At the transition-state theory on HSE06//r2SCAN+rVV10 with r2SCAN+rVV10's prefactor level, a single Ge adatom on bare α-quartz SiO2(0001), closed by siloxane bridges (remark: the same calculation in r2SCAN+rVV10 missed its lab check on barriers; the prefactor is assumed, and may be tenfold off) shows a rate per path of hopping in the second easiest direction (25 °C) of 2.6e+10 s⁻¹ and a rate per path of hopping in the second easiest direction (100 °C) of 6.6e+10 s⁻¹.